We ran transition-state theory on optB88-vdW//r²SCAN+rVV10 on the reaction MoO2Cl2 → MoO2Cl* + Cl* on clean (110) facet of W (1.13 nm² cell, gas at 10 Pa) (remark: r2SCAN+rVV10 missed its lab check on sticking probabilities; an upper limit; no saddle was found; the adsorbed molecule has a nearly broken bond) and found that its base-10 logarithm of the per-site net rate in s⁻¹ at 150 °C, assuming no competing reactions is 4.3, its base-10 logarithm of the per-site net rate in s⁻¹ at 250 °C, assuming no competing reactions is 4.2, its base-10 logarithm of the per-site net rate in s⁻¹ at 350 °C, assuming no competing reactions is 4.2 and its base-10 logarithm of the per-site net rate in s⁻¹ at 450 °C, assuming no competing reactions is 4.1. When the reaction N-H* + Ru(tmm)(CO)3 → N-Ru(CO)3(tmm·H)* (Ru(tmm)(CO)3 = tricarbonyl(trimethylenemethane)ruthenium) at a full inhibitor layer of hexafluoroacetylacetone (enol) (bound by Hhfac + NH2* → C5HO2F6* + NH3; 1.7 per nm²), less one molecule per cell, on amorphous Si$_{3}$N$_{4}$ with surface densities of 4.3 NH$_{2}$ and 4.3 NH per nm² (1.16 nm² cell, gas at 10 Pa) is calculated with transition-state theory on ωB97M-V//r²SCAN+rVV10 (remark: not checked against measurements; its edge-sharing tetrahedra may be unusually reactive; one patch of a glass that a learned potential made; the product can fall back, so it assumes a further step that takes 1 s; the slab has a lower form; with estimated vibrations), the base-10 logarithm of the per-site net rate in s⁻¹ at 150 °C, assuming no competing reactions is -8.6, the base-10 logarithm of the per-site net rate in s⁻¹ at 250 °C, assuming no competing reactions is -9.3 and the base-10 logarithm of the per-site net rate in s⁻¹ at 350 °C, assuming no competing reactions is -10.0. When the reaction Ru(EtCp)(dmpd) → Ru(dmpd)* + EtCp* (Ru(EtCp)(dmpd) = (2,4-dimethylpentadienyl)(ethylcyclopentadienyl)ruthenium) at a full inhibitor layer of acetic acid (bound by AcOH → C2H3O2* + ½ H2; 5.6 per nm²) on clean TiN(100) (1.78 nm² cell, gas at 10 Pa) is calculated with transition-state theory on rev-vdW-DF2//r²SCAN+rVV10 (remark: not checked against measurements; a surface atom is drawn up, over an unknown barrier; from a constrained structure, not a true saddle; its electronic state is in doubt; the final products' energy is unknown; with estimated vibrations), the base-10 logarithm of the per-site net rate in s⁻¹ at 150 °C, assuming no competing reactions is -78.0, the base-10 logarithm of the per-site net rate in s⁻¹ at 250 °C, assuming no competing reactions is -63.3 and the base-10 logarithm of the per-site net rate in s⁻¹ at 350 °C, assuming no competing reactions is -53.3. When the reaction [C6H5N]H* + Hf(NMe2)4 → [C6H5N]Hf(NMe2)3* + HNMe2 (Hf(NMe2)4 = tetrakis(dimethylamido)hafnium) at a full inhibitor layer of aniline (bound by aniline + OH* → C6H6N* + H2O; 4.2 per nm²) on a-HfO$_{2}$ slab with 6.7 surface OH per nm² (1.19 nm² cell, gas at 10 Pa) is calculated with transition-state theory on ωB97M-V//r²SCAN+rVV10 (remark: not checked against measurements; a higher saddle may lie on the way; an unconfirmed saddle; one patch of a glass that a learned potential made; with estimated vibrations), the base-10 logarithm of the per-site net rate in s⁻¹ at 150 °C, assuming no competing reactions is -18.0, the base-10 logarithm of the per-site net rate in s⁻¹ at 250 °C, assuming no competing reactions is -15.7 and the base-10 logarithm of the per-site net rate in s⁻¹ at 350 °C, assuming no competing reactions is -14.2. When the reaction Mo(CO)6 → Mo(CO)5* + CO at a full inhibitor layer of bis(dimethylamino)dimethylsilane (bound by SiMe2(NMe2)2 + H* → SiC4H12N* + C2H7N; 1.8 per nm²), less one molecule per cell, on a-Al$_{2}$O$_{3}$ slab with 7.2 surface OH per nm² (1.11 nm² cell, gas at 10 Pa) is calculated with transition-state theory on ωB97M-V//r²SCAN+rVV10 (remark: not checked against measurements; an unconfirmed saddle; one patch of a glass that a learned potential made; the slab has a lower form; with estimated vibrations), the base-10 logarithm of the per-site net rate in s⁻¹ at 150 °C, assuming no competing reactions is -5.1, the base-10 logarithm of the per-site net rate in s⁻¹ at 250 °C, assuming no competing reactions is -4.2 and the base-10 logarithm of the per-site net rate in s⁻¹ at 350 °C, assuming no competing reactions is -3.6. We ran transition-state theory on optB88-vdW//r²SCAN+rVV10 on the reaction [C6H6N]* + RuCp2 → C5H5* + [C6H6N]Ru(C5H5) (RuCp2 = bis(cyclopentadienyl)ruthenium) at a full inhibitor layer of aniline (bound by aniline → C6H6N* + ½ H2; 5.4 per nm²), less one molecule per cell, on clean (111) facet of Cu (1.48 nm² cell, gas at 10 Pa) (remark: not checked against measurements; a higher saddle may lie on the way; a lower path may exist; an inhibitor lifts off the surface, over an unknown barrier; from a constrained structure, not a true saddle; with estimated vibrations) and found that its base-10 logarithm of the per-site net rate in s⁻¹ at 150 °C, assuming no competing reactions is -39.5, its base-10 logarithm of the per-site net rate in s⁻¹ at 250 °C, assuming no competing reactions is -31.9 and its base-10 logarithm of the per-site net rate in s⁻¹ at 350 °C, assuming no competing reactions is -26.7. When the reaction EtI → I* + C2H5* (EtI = iodoethane) on bare Ru(0001) (1.01 nm² cell, gas at 10 Pa) is calculated with transition-state theory on r²SCAN+rVV10 (remark: this method missed its lab check on sticking probabilities; with estimated vibrations), the base-10 logarithm of the per-site net rate in s⁻¹ at 150 °C, assuming no competing reactions is 4.3, the base-10 logarithm of the per-site net rate in s⁻¹ at 250 °C, assuming no competing reactions is 4.3, the base-10 logarithm of the per-site net rate in s⁻¹ at 350 °C, assuming no competing reactions is 4.2 and the base-10 logarithm of the per-site net rate in s⁻¹ at 450 °C, assuming no competing reactions is 4.2. When the reaction O-H* + Hf(NMe2)4 → O-Hf(NMe2)3* + HNMe2 (Hf(NMe2)4 = tetrakis(dimethylamido)hafnium) at a full inhibitor layer of aniline (bound by aniline + OH* → C6H6N* + H2O; 2.7 per nm²), less one molecule per cell, on amorphous MoO$_{3}$ with an OH density of 4.1 nm⁻², as a model of native Mo oxide (1.46 nm² cell, gas at 10 Pa) is calculated with transition-state theory on rev-vdW-DF2//r²SCAN+rVV10 (remark: not checked against measurements; from a constrained structure, not a true saddle; one patch of a glass that a learned potential made; the true top may be higher; with estimated vibrations), the base-10 logarithm of the per-site net rate in s⁻¹ at 150 °C, assuming no competing reactions is 4.1, the base-10 logarithm of the per-site net rate in s⁻¹ at 250 °C, assuming no competing reactions is 4.1 and the base-10 logarithm of the per-site net rate in s⁻¹ at 350 °C, assuming no competing reactions is 3.9. When the reaction O-H* + HfI4 → O-HfI3* + HI at a full inhibitor layer of (dimethylamino)trimethylsilane (bound by SiMe3(NMe2) + H* → SiC3H9* + C2H7N; 2.8 per nm²), less one molecule per cell, on a-SiO$_{2}$ slab with 4.1 surface OH per nm² (1.45 nm² cell, gas at 10 Pa) is calculated with transition-state theory on HSE06-D3(BJ)//r²SCAN+rVV10 (remark: not checked against measurements; one patch of a glass that a learned potential made; the slab has a lower form; with estimated vibrations), the base-10 logarithm of the per-site net rate in s⁻¹ at 150 °C, assuming no competing reactions is 2.9, the base-10 logarithm of the per-site net rate in s⁻¹ at 250 °C, assuming no competing reactions is 2.1 and the base-10 logarithm of the per-site net rate in s⁻¹ at 350 °C, assuming no competing reactions is 1.5. When the reaction MoO2Cl2 → MoO2Cl* + Cl* at a full inhibitor layer of butylphosphonic acid (bound by BuPO3H2 → PC4H10O3* + ½ H2; 5.9 per nm²), less one molecule per cell, on clean (110) facet of Mo (1.54 nm² cell, gas at 10 Pa) is calculated with transition-state theory on rev-vdW-DF2//r²SCAN+rVV10 (remark: not checked against measurements; from a constrained structure, not a true saddle; its electronic state is in doubt; other bonds change too; the adsorbed precursor is ionized, so this holds only at about one per cell; the product can fall back, so it assumes a further step that takes 1 s; the reference layer relaxed to a lower form; the top may be a constrained point on the way into the layer; with estimated vibrations), the base-10 logarithm of the per-site net rate in s⁻¹ at 250 °C, assuming no competing reactions is -10.0, the base-10 logarithm of the per-site net rate in s⁻¹ at 400 °C, assuming no competing reactions is -8.7 and the base-10 logarithm of the per-site net rate in s⁻¹ at 550 °C, assuming no competing reactions is -9.6. When the reaction [C4H9O3P]H* + Ru(EtCp)2 → [C4H9O3P]Ru(EtCp)* + EtCpH (Ru(EtCp)2 = bis(ethylcyclopentadienyl)ruthenium) at a full inhibitor layer of butylphosphonic acid (bound by BuPO3H2 + OH* → PC4H10O3* + H2O; 4.7 per nm²), less one molecule per cell, on amorphous Ta2O5 with 4.7 OH per nm² (1.27 nm² cell, gas at 10 Pa) is calculated with transition-state theory on ωB97M-V//r²SCAN+rVV10 (remark: not checked against measurements; from a constrained structure, not a true saddle; one patch of a glass that a learned potential made; the reference layer relaxed to a lower form; the separated products may be too high; the slab has a lower form; with estimated vibrations), the base-10 logarithm of the per-site net rate in s⁻¹ at 150 °C, assuming no competing reactions is -17.3, the base-10 logarithm of the per-site net rate in s⁻¹ at 250 °C, assuming no competing reactions is -13.2 and the base-10 logarithm of the per-site net rate in s⁻¹ at 350 °C, assuming no competing reactions is -10.4. We ran transition-state theory on HSE06-D3(BJ)//r²SCAN+rVV10 on the reaction Hf(OtBu)4 → Hf(OtBu)3* + OtBu* (Hf(OtBu)4 = tetrakis(tert-butoxo)hafnium) on m-ZrO$_{2}$($\bar{1}$11) hydroxylated with 4.5 bridging OH nm⁻² (1.33 nm² cell, gas at 10 Pa) (remark: r2SCAN+rVV10 missed its lab check on sticking probabilities; a lower path may exist; crowded by its periodic images; includes a rearrangement of the surface; the product can fall back, so it assumes a further step that takes 1 s; the saddle may be that of another motion; with estimated vibrations) and found that its base-10 logarithm of the per-site net rate in s⁻¹ at 150 °C, assuming no competing reactions is -7.6, its base-10 logarithm of the per-site net rate in s⁻¹ at 250 °C, assuming no competing reactions is -6.0, its base-10 logarithm of the per-site net rate in s⁻¹ at 350 °C, assuming no competing reactions is -5.0 and its base-10 logarithm of the per-site net rate in s⁻¹ at 450 °C, assuming no competing reactions is -5.4.